Compound & System & Theory & Remark & ω$_{harm}$ (intensity-weighted mean) [cm⁻¹] & Harmonic vibrational frequency upon H-to-D isotopic substitution [cm⁻¹] \\
\hline
α-cristobalite SiO2(101) with 4.9 single silanols per nm² & band of the O-H stretch of weakly hydrogen-bonded OH bonded to Si (the higher in wavenumber of 2 such; 2 modes per cell) at the reacting site before the step O-H* + HfCp(NMe2)3 → O-Hf(NMe2)3* + CpH, 1.6 nm² cell & r²SCAN+rVV10 & such values missed their lab check in r2SCAN+rVV10 & 3773 & 2747 \\